First-principles data

SrPt3Ag2 (P6/mmm) / OFR2 / formation energy per atom: -0.43 eV atom⁻¹
Sr4AgAu3Bi4 (Cm) / vdW-DF-cx (remark: doubtful: it includes the strain energy of another functional's geometry) / formation energy per atom: -0.70 eV atom⁻¹